Simulation summary

## NbCo₄Ni (No. 216), neutral niobium on the nickel site (Nb_Ni), 24 atoms per supercell
HISS results
density of states within about 0.4 eV of the Fermi level: 0.336 states/eV per atom
spin polarisation near the Fermi level: 3.93 %
largest spin moment on one atom: 2.112 μB

## Zr₂Sn₃S₅Se₅ (No. 8), two-dimensional (2D) nanosheet, 2-layer-thick film
HISS results
theoretical band gap: 1.05 eV

## CaY₃Ag₄ (No. 123), neutral vacancy on the yttrium sublattice (V_Y) (site 3 of 3), relative to the pure elements, supercell of 32 atoms
r2SCAN+SOC results
remark: doubtful: it includes the strain energy of another functional's geometry
defect formation energy: 2.32 eV

## ruthenium monoboride (RuB), (10-10)-oriented film, roughly 12 angstroms thick
MS0 results
density of states within about 0.2 eV of the Fermi level: 0.342 states/eV per atom

## NiPt (I41/amd), (001) surface, 9.5 Å film
DFT-HSE06 results
remark: doubtful: it includes the strain energy of another functional's geometry
surface energy: 1.79 J/m²

## ZrAu₂Ga (No. 225)
GAM results
theoretical band gap: 0.00 eV

## Sc₆Zn₅Si (No. 65)
PET-OMAD-S (machine-learned potential) results
energy of formation: -0.47 eV per atom

## In₄AlP₅ (No. 119), (100) face, 8.2 Å thick film
HSEsol results
remark: doubtful: it includes the strain energy of another functional's geometry
surface energy: 0.79 J/m²